{"formula": "low-density amorphous InGaZnO4 (4.75 g/cm³)", "case": "O atom (bonded to 2 In and 2 Zn; to 1 In and 2 Zn without the defect; 3.78 Å from the defect) at interstitial H (charge -1; as a hydroxyl; nearest metals Ga at 2.5 Å, Zn at 2.7 Å, In at 2.8 Å, In at 3.1 Å and In at 3.1 Å)", "xc": "r2SCAN", "remark": "such values missed their lab check; a learned potential made the glass; metals trap two of the electrons, and in HSE06 such forms are almost never as stable as charge +1; includes a lasting rearrangement of the glass", "¹⁷O quadrupole coupling constant (C_Q) [MHz]": -1.14, "electric-field-gradient (EFG) asymmetry η": 0.65}